When a Cr_Ga center in Zn₂GaPN₄ [#82] is calculated with the study of a defect (r2SCAN, along one configuration coordinate), the FWHM of the defect emission band at 300 K is 0.56 eV and the total Huang-Rhys (HR) factor of the defect centre is 7.6.